Simulation summary

1. In3AlSb4 (space group I-42m): r2SCAN+rVV10 and r2SCAN electron Frohlich coupling 0.046, electron polaron binding 1.1 meV, electron polaron mass 0.038 m_e, hole Frohlich coupling 0.122, hole polaron binding 2.8 meV, mean longitudinal polar phonon 23 meV